First-principles data

Within optB86b-vdW, AlInAsSb (110) (Pmn2$_1$) (15.0 Å thick film) is found to have a CBM depth below vacuum of 4.20 eV.

Mo$_6$W (001) (I4/mmm) (11.0 Å thick film) was studied in r²SCAN, where its mean nearest-neighbor separation equals 2.667 Å, its slab thickness between the outermost nuclei equals 9.127 Å and its minimum interatomic distance equals 2.621 Å.

Hf substituting for W in NiWO4 (P2/c) (1 in 4) was studied in BEEF-vdW (remark: not the ground state), where its total spin moment per cell equals 6 Bohr magnetons and its maximum local spin moment equals 1.402 Bohr magnetons.

Within PBEsol+DMFT, Cl substituting for Br (5-fold site) in Li2MnBr4 (Cmmm) (1 in 16) is found to have a largest persistent d-electron local moment in the paramagnet of 4.871 Bohr magnetons and a max. instantaneous d moment of 4.883 Bohr magnetons.

Within r²SCAN, a hafnium dopant on a zirconium site (next to 8 In, 1 Mg and 3 Zr) in In$_6$Zr$_5$Mg (P$\bar{1}$) (1 of 10 replaced) is found to have a lattice constant a of 5.453 Å, a lattice parameter b of 6.266 Å, a lattice constant c of 8.268 Å, an average of the 12 shortest interatomic distances from the doping site of 3.127 Å and a relative change in mean atomic volume of -0.238 %.

N substituting for O (next to 2 Al and 1 Pt) in PtAlO4 (I41md) (1 in 16) was studied in HSE06, where its energy of substitution equals 3.87 eV.

Within MS-PBEl, tetragonal Ru2PtCuAl2 (No. 123) is found to have an electronic DOS in a window of about ±0.4 eV centered on the Fermi energy of 0.806 states/eV per atom.

A (110) surface slab of ordered Mg$_{0.8}$Zn$_{0.2}$Ag (~9 Å thick, outermost Mg replaced by In) was studied in PBEsol, where its calculated electronic band gap equals 0.00 eV.

The (100) surface of BaZnIn3 (I4mm) (7.1 Å film) was studied in r²SCAN, where its WF equals 3.62 eV.

Within r²SCAN, a bismuth dopant on an antimony site in IrHf$_6$Sb$_2$ (P31m) (1 of 6 replaced) is found to have a lattice constant a of 7.799 Å, a lattice constant c of 3.623 Å, an average of the 9 shortest interatomic distances from the doping site of 3.025 Å and a relative change in mean atomic volume of 0.620 %.

NiFe$_3$ (010) (Immm) (9.8 Å thick film) was studied in mBEEF, where its net magnetization equals 2.32 μB per atom.

An antimony dopant on an indium site in InNi$_3$ (Pm$\bar{3}$m) (1 of 8 replaced) was studied in LDA, where its electronic DOS in a window of about ±0.4 eV centered on the Fermi energy equals 1.188 states/eV per atom, its total spin moment per cell equals 3.438 Bohr magnetons and its maximum local spin moment equals 0.156 Bohr magnetons.

Within OFR2, a magnesium dopant on a niobium site in rhombohedral perovskite potassium metaniobate (14.3% Mg doping) (remark: doubtful: the moment doesn't fit the electron count, so bands are partly filled on this k-mesh) is found to have a total spin moment per cell of 1.763 Bohr magnetons and a maximum local spin moment of 0.098 Bohr magnetons.

A chlorine dopant on a tellurium site (site 3 of 4) in Zn$_3$BeTe$_4$ (P3m1) (1 of 16 replaced) was studied in HSE06 (remark: doubtful), where its total spin moment per cell equals 0.500 Bohr magnetons and its maximum local spin moment equals 0.051 Bohr magnetons.

PtPdFe$_2$Hf$_4$Sb$_4$ (I$\bar{4}$) was studied in r2SCAN+rVV10, where its E$_f$ equals -0.69 eV/atom.

Within PBEsol, the (100) surface of CaFeCoC2 (I-4m2) (10.2 Å film) is found to have a WF of 4.31 eV.

A (001) surface slab of GaHg$_2$CsSe$_4$ (ca. 9 Å thick, in the ordered crystal's own setting) was studied in vdW-DF3-opt2, where its ionisation energy equals 5.72 eV.

NiZrB$_4$ (Cmmm) was studied in r²SCAN, where its lattice constant a equals 7.129 Å, its lattice parameter b equals 9.118 Å, its lattice constant c equals 3.272 Å, its density ρ equals 6.032 g cm⁻³, its mean nearest-neighbor separation equals 1.921 Å and its minimum interatomic distance equals 1.702 Å.

Within HSE06, a gold dopant on a silicon site in 1T-silicon ditelluride (P$\bar{3}$m1) (25% Au doping) is found to have an electronic DOS in a window of about ±0.4 eV centered on the Fermi energy of 0.429 states/eV per atom.

A neutral vacancy on the nickel sublattice (6-fold site) in Ni$_5$PdSe$_8$ (I$\bar{4}$m2) (supercell size: 28 atoms) was studied in HSE06, where its electronic DOS in a window of about ±0.4 eV centered on the Fermi energy equals 0.411 states/eV per atom.

Within PBEsol, In$_3$Ni (100) (P4$_2$/mnm) (13.5 Å thick film) is found to have a surface energy σ of 0.84 J m⁻².

Within r²SCAN, the (110) surface of VAlO3 (P21/m) (10.4 Å film) (remark: not the ground state) is found to have an ionisation energy of 4.95 eV.

Within HSE06, Al$_3$Mn$_4$Ta (110) (P4/mmm) (8.5 Å thick film) is found to have a WF of 4.48 eV.

A tantalum dopant on a tungsten site in Zn$_6$W (Fm$\bar{3}$m) (1 of 4 replaced) was studied in PBEsol, where its electronic DOS in a window of about ±0.4 eV centered on the Fermi energy equals 0.582 states/eV per atom.